Simulation summary

[HSE06 ΔSCF on r2SCAN+rVV10 geometries] surface-hydroxylated m-HfO₂(1̄11) (2.3 OH_t and 2.3 OH_br per nm²), surface Hf atom (bonded to 6 O, and to C of the adsorbate; 1.6 Å below the adsorbate-free surface's top heavy atom) beside the adsorbed product of the step Ni(CO)4 → Ni(CO)3* + CO, adsorption density 0.76 nm⁻² (remark: its lab check passed, but had no case like this; its calibration, in a metal, may not carry over; the product may have lower forms; less sure, as electrons probably drifted into a level that the hole pulls down; less sure for a transition metal in a compound): Hf 4f7/2 binding energy (referenced to the vacuum level of the adsorbate-free surface, calibrated to one measured line) = 21.48 eV